Computed values

reaction Ru(CH2CHCH2)* + H* → Ru* + CH3CHCH2* on Ru(0001) by harmonic transition-state theory on rev-vdW-DF2 (remark: this method missed its lab check on barriers; the saddle is only one stage's, and another may be higher; DFT didn't follow the whole path) => log10 of the forward rate constant in s⁻¹ at 200 °C, per site at unit coverages -0.2, log10 of the forward rate constant in s⁻¹ at 300 °C, per site at unit coverages 2.0, log10 of the forward rate constant in s⁻¹ at 400 °C, per site at unit coverages 3.5, log10 of the backward rate constant in site⁻¹ s⁻¹ at 300 °C and unit coverages 5.7
polar orthorhombic (Pca21) HfO2 with Er on 12.5% of the cation sites and compensating vacancies on 3.12% of the O sites, stress-free, one quasi-random Hf28Er4O62 cell, lowest unconstrained path found for polarization reversal in 32 formula units by r2SCAN+rVV10 (remark: not checked against measurements; its saddle is one of uniform reversal) => energy barrier for polarization reversal 35.8 meV per formula unit
cubic Au (Fm-3m, No. 225), free-standing 3.06 nm thick (110) film, 21 atomic layers by r2SCAN => N(EF) 0.292 states/(eV atom)
beta-Si3N4 (P63/m, No. 176), osmium at the silicon position, net spin 2 μB at charge -4 and 1 μB at charge -5, in a metastable form at charge -5 by HISS (remark: one charge is never the lowest (negative U); the spin is unsure; an unsure charge correction) => generalized coordinate change ΔQ, charge states -4/-5 1.84 amu^½ Å, largest shift in atomic position between the relaxed -4 and -5 charge states 0.26 Å
gas-phase protolysis Ni(CH2CHCH2)Cp + CH3OH → Ni(CH2CHCH2)(CH3O) + CpH by transition-state theory with Eckart tunneling on ωB97M-V//ωB97X-D3(BJ) (remark: this method missed its lab check on rates) => common logarithm of the high-pressure limiting rate coefficient in cm³ molecule⁻¹ s⁻¹ at 100 °C -27.3, common logarithm of the high-pressure limiting rate coefficient in cm³ molecule⁻¹ s⁻¹ at 200 °C -24.1, common logarithm of the high-pressure limiting rate coefficient in cm³ molecule⁻¹ s⁻¹ at 300 °C -22.4, common logarithm of the high-pressure limiting rate coefficient in cm³ molecule⁻¹ s⁻¹ at 400 °C -21.1
•C≡Si3 center with F added close to the SiO2/4H-SiC{0001} interface of model 3, 0.9 Å into the 4H-SiC from interface 2, the C face, (000-1), of 4H-SiC against SiO2 by HISS (remark: one site in one model; a lower structure may be missing; a nearby site is lower; a lower state of another sort isn't counted; includes a wider rearrangement of the stack; the same calculation in HSE06 missed its lab check) => Et − Ev (0/-2), 4H-SiC 3.42 eV
gaseous Mo(N2)⁺, sextet, cation of: (dinitrogen)molybdenum by ωB97X-D3(BJ) => charge on the Mo atom from Hirshfeld population analysis (HPA) 0.81 e, Hirshfeld charge on the dinitrogen ligand 0.19 e, Hirshfeld Nα − Nβ for the Mo atom 4.85, Hirshfeld spin population on the dinitrogen ligand 0.15
cleavage of hydrogen from surface-bound CH3OH, with CH3O and H both staying adsorbed, on TaSi2(10-12) terminated by silicon by rev-vdW-DF2 (remark: the surface itself rearranges) => dTS(O-H), breaking bond 1.33 Å, ν_imag of the transition state (magnitude, slab frozen) 1135 cm-1, net Bader charge of the adsorbate at the transition state -0.56 e, zero-point energy contribution to the forward activation barrier -0.21 eV
zinc-blende InP (F-43m), Si on P's site, net spin 1 μB at charge 0 and 0 μB at charge -1 by DD-r2SCAN + one-dimensional multiphonon theory with HSE06 coupling (remark: from an extrapolated curve; near or past the s-wave limit, so it only shows fast capture; such values missed their lab check badly, and real capture can be far faster) => hole capture cross-section σp at room temperature via direct multiphonon emission, defect charge q = -1 before capture 1.5e-13 cm²
the gas-phase dissociative electron attachment e⁻ + BHF → BH + F⁻ by CCSD(T)//ωB97X-D3(BJ) (remark: not checked against measurements) => 0 K thermochemical limit for the reaction 2.86 eV
β-Ga2O3, germanium at the gallium position, tetrahedral Ga site, charge +1, no free-carrier scattering, 1e20 defects/cm³ by r2SCAN + T-matrix and Boltzmann transport (remark: this method missed its lab check on dopants that give free carriers; the defect's scattering is probably a little low) => average rate of phonon scattering by defects at 1.5 THz from bond-stiffness changes alone 0.18 ns⁻¹, average rate of phonon scattering by defects at 2 THz from bond-stiffness changes alone 1.1 ns⁻¹, average rate of phonon scattering by defects at 3 THz from bond-stiffness changes alone 5.4 ns⁻¹, average rate of phonon scattering by defects at 4 THz from bond-stiffness changes alone 20 ns⁻¹, average rate of phonon scattering by defects at 6 THz from bond-stiffness changes alone 19 ns⁻¹
tetragonal TiAl2 (I41/amd, No. 141), r2SCAN structure by LAK + Boltzmann transport with a constant relaxation time (remark: the same calculation in r2SCAN missed its lab check on Hall coefficients for a constant mean free path; so anisotropic that a polycrystal's value can lie far from the mean) => ordinary RH at 295 K (H ∥ a, low-field limit, negative if electron-like) -0.484 ×10⁻¹⁰ m³/C, RH (ordinary, B → 0, B ∥ c, T = 295 K, negative if electron-like) -5.58 ×10⁻¹⁰ m³/C, ordinary RH at 295 K (low-field limit, directional average, negative if electron-like) -2.18 ×10⁻¹⁰ m³/C